Computed values

Compound & Symmetry & Theory & Crystal density [g/cm³] & Energy above the lowest-energy combination of other phases [meV atom⁻¹] & Cohesive energy [eV per atom] & Electronic density of states at the Fermi level N(E_F) [per eV per atom] \\
\hline
BiSc₂AlTe₅ & Pm & r2SCAN+rVV10 & 5.65 & 35 & 3.97 & 0.11 \\